Ar at the symmetric Σ7 [-111] tilt grain boundary on the (321) plane in bcc Mo, A = 0.93 nm² per solute | GGA-PBEsol (remark: the same calculation in r2SCAN missed its lab check) | lowest segregation energy, referenced to a substitutional site in bulk Mo (negative values favour segregation) -1.76 eV